Calculated properties

NH$_4$PH$_2$S$_2$ (space group Cmme) by r2SCAN + SOC => valence spin splitting 0.00 meV, valence spin splitting coefficient α 0.00 eV Å, conduction spin splitting 0.00 meV, conduction spin splitting coefficient α 0.00 eV Å
Fr$_2$SnAt$_2$Cl$_2$ (space group I4/mmm) by r2SCAN + SOC => valence spin splitting 0.00 meV, valence spin splitting coefficient α 0.00 eV Å, conduction spin splitting 0.00 meV, conduction spin splitting coefficient α 0.00 eV Å
YTeO4F (space group C2/m) by r2SCAN + SOC => valence spin splitting 0.00 meV, valence spin splitting coefficient α 0.00 eV Å, conduction spin splitting 0.00 meV, conduction spin splitting coefficient α 0.00 eV Å
Cs2PbHgO4 (space group C2) by r2SCAN + SOC => valence spin splitting 39 meV, conduction spin splitting 0.00 meV, conduction spin splitting coefficient α 0.09 eV Å
YGaI$_4$ (space group C2/m) by r2SCAN + SOC => valence spin splitting 0.00 meV, valence spin splitting coefficient α 0.00 eV Å, conduction spin splitting 0.00 meV, conduction spin splitting coefficient α 0.00 eV Å
Y3O3S (space group R-3) by r2SCAN + SOC => valence spin splitting 0.00 meV, valence spin splitting coefficient α 0.00 eV Å, conduction spin splitting 0.00 meV, conduction spin splitting coefficient α 0.00 eV Å
BaAgScSe3 (space group P21/m) by r2SCAN + SOC => valence spin splitting 0.00 meV, valence spin splitting coefficient α 0.00 eV Å, conduction spin splitting 0.00 meV, conduction spin splitting coefficient α 0.00 eV Å
SrZnPoO$_5$ (space group C2/c) by r2SCAN + SOC => valence spin splitting 0.00 meV, valence spin splitting coefficient α 0.00 eV Å, conduction spin splitting 0.00 meV, conduction spin splitting coefficient α 0.00 eV Å
Sc$_7$PBr$_{12}$ (space group R$\bar{3}$) by r2SCAN + SOC => valence spin splitting 0.00 meV, valence spin splitting coefficient α 0.00 eV Å, conduction spin splitting 0.00 meV, conduction spin splitting coefficient α 0.00 eV Å
CaAlF$_5$ (space group P2$_1$2$_1$2$_1$) by r2SCAN + SOC => valence spin splitting 1 meV, conduction spin splitting 0.00 meV
BiAlO$_3$ (space group P4mm) by r2SCAN + SOC => valence spin splitting 23 meV, valence spin splitting coefficient α 0.48 eV Å, conduction spin splitting 3 meV, conduction spin splitting coefficient α 0.13 eV Å
K$_3$SbBr$_6$ (space group P2$_1$/c) by r2SCAN + SOC => valence spin splitting 0.00 meV, valence spin splitting coefficient α 0.00 eV Å, conduction spin splitting 0.00 meV, conduction spin splitting coefficient α 0.00 eV Å
NaPb$_2$AcS$_4$ (space group I4/mmm) by r2SCAN + SOC => valence spin splitting 0.00 meV, valence spin splitting coefficient α 0.00 eV Å, conduction spin splitting 0.00 meV, conduction spin splitting coefficient α 0.00 eV Å
Hg$_3$O(AsO$_4$) (space group P2$_1$/c) by r2SCAN + SOC => valence spin splitting 0.00 meV, valence spin splitting coefficient α 0.00 eV Å, conduction spin splitting 0.00 meV, conduction spin splitting coefficient α 0.00 eV Å
CsRbSeO$_3$ (space group P$\bar{3}$m1) by r2SCAN + SOC => valence spin splitting 0.00 meV, valence spin splitting coefficient α 0.00 eV Å, conduction spin splitting 0.00 meV, conduction spin splitting coefficient α 0.00 eV Å
Fr$_2$PtSe$_2$ (space group Immm) by r2SCAN + SOC => valence spin splitting 0.00 meV, valence spin splitting coefficient α 0.00 eV Å, conduction spin splitting 0.00 meV, conduction spin splitting coefficient α 0.00 eV Å
C$_9$H$_{12}$F$_9$OP (space group R3c) by r2SCAN + SOC => valence spin splitting 0.00 meV, conduction spin splitting 0.00 meV
GaPaS$_4$ (space group I4$_1$/amd) by r2SCAN + SOC => valence spin splitting 0.00 meV, valence spin splitting coefficient α 0.00 eV Å, conduction spin splitting 0.00 meV, conduction spin splitting coefficient α 0.00 eV Å
LiCdGaF$_6$ (space group P$\bar{3}$1c) by r2SCAN + SOC => valence spin splitting 0.00 meV, valence spin splitting coefficient α 0.00 eV Å, conduction spin splitting 0.00 meV, conduction spin splitting coefficient α 0.00 eV Å
CaGaIO$_6$ (space group P$\bar{3}$1c) by r2SCAN + SOC => valence spin splitting 0.00 meV, valence spin splitting coefficient α 0.00 eV Å, conduction spin splitting 0.00 meV, conduction spin splitting coefficient α 0.00 eV Å
C$_{18}$H$_8$Ag$_3$N$_3$O$_3$ (space group C2/c) by r2SCAN + SOC => valence spin splitting 0.00 meV, valence spin splitting coefficient α 0.00 eV Å, conduction spin splitting 0.00 meV, conduction spin splitting coefficient α 0.00 eV Å
AgAsSe2 (space group P3m1) by r2SCAN + SOC => valence spin splitting 210 meV, conduction spin splitting 200 meV
LiGe3P3 (space group Pmc21) by r2SCAN + SOC => valence spin splitting 0.00 meV, conduction spin splitting 0.00 meV
FrRbTl$_2$Cl$_8$ (space group I$\bar{4}$) by r2SCAN + SOC => valence spin splitting 20 meV, valence spin splitting coefficient α 0.07 eV Å, conduction spin splitting 0.00 meV